* m-HfO$_2$, N$_\text{i}$, net spin 1 μB at charge 0 and 0 μB at charge -1: DD-r2SCAN (remark: the host also self-traps holes; such barriers missed their lab check, and real ones can be far lower) hole capture barrier E$_b$ (classical, CCD, initial charge state q = -1) 0.63 eV, nonradiative hole capture barrier in the Marcus approximation, charge state -1 before capture 0.27 eV